{"compound": "Ba2CaO3", "space_group": "P-3m1", "method": "the RPA on the rivals' mixture (on r²SCAN's orbitals)", "ΔE_RPA relative to the competing phase mixture [meV per atom]": 86}
{"compound": "Ca2HgSe3", "space_group": "Cc", "method": "the RPA on the rivals' mixture (on r²SCAN's orbitals)", "ΔE_RPA relative to the competing phase mixture [meV per atom]": 270}
{"compound": "hafnium nitride Hf5N4", "space_group": "R-3m", "method": "the RPA on the rivals' mixture (on r²SCAN's orbitals)", "ΔE_RPA relative to the competing phase mixture [meV per atom]": 62}
{"compound": "ruthenium silicide Ru5Si3", "space_group": "Pbam", "method": "the RPA on the rivals' mixture (on r²SCAN's orbitals)", "ΔE_RPA relative to the competing phase mixture [meV per atom]": 69}
{"compound": "Ca-Cu-Bi compound CaCuBi", "space_group": "P6_3/mmc", "method": "the RPA on the rivals' mixture (on r²SCAN's orbitals)", "ΔE_RPA relative to the competing phase mixture [meV per atom]": -25}
{"compound": "Pt-Ga compound Pt2Ga3", "space_group": "P-3m1", "method": "the RPA on the rivals' mixture (on r²SCAN's orbitals)", "ΔE_RPA relative to the competing phase mixture [meV per atom]": -5}
{"compound": "tetragonal W5Si3", "method": "the RPA on the rivals' mixture (on r²SCAN's orbitals)", "ΔE_RPA relative to the competing phase mixture [meV per atom]": 12}
{"compound": "hafnium nitride Hf2N", "space_group": "P4_2/mnm", "method": "the RPA on the rivals' mixture (on r²SCAN's orbitals)", "ΔE_RPA relative to the competing phase mixture [meV per atom]": 39}
{"compound": "Zr4CN3", "space_group": "R-3m", "method": "the RPA on the rivals' mixture (on r²SCAN's orbitals)", "ΔE_RPA relative to the competing phase mixture [meV per atom]": 15}
{"compound": "Li2CaPt3", "space_group": "P6/mmm", "method": "the RPA on the rivals' mixture (on r²SCAN's orbitals)", "ΔE_RPA relative to the competing phase mixture [meV per atom]": 41}
{"compound": "SrCa2BN3", "space_group": "P4/mmm", "method": "the RPA on the rivals' mixture (on r²SCAN's orbitals)", "ΔE_RPA relative to the competing phase mixture [meV per atom]": 52}
{"compound": "ScHf3N4", "space_group": "Pm-3m", "method": "the RPA on the rivals' mixture (on r²SCAN's orbitals)", "ΔE_RPA relative to the competing phase mixture [meV per atom]": 11}